First-principles data

Au/Pd(100) (ε = −2%, T = 470 K, F = 100 ML/s) | PBE barriers and bonds in kinetic Monte Carlo | base-10 logarithm of the areal density of islands in cm⁻² 12.61 | share of the seed surface remaining bare after 1 ML of growth 4.76 %
Cu on Rh(100), at 330 K and 0.05 ML/s | PBE barriers and bonds in kinetic Monte Carlo | base-10 logarithm of the areal density of islands in cm⁻² 12.88 | share of the seed surface remaining bare after 1 ML of growth 7.47 %
Cu/Pd(100) (ε = −2%, T = 290 K, F = 0.001 ML/s) | PBE barriers and bonds in kinetic Monte Carlo | base-10 logarithm of the areal density of islands in cm⁻² 12.84 | share of the seed surface remaining bare after 1 ML of growth 0.691 %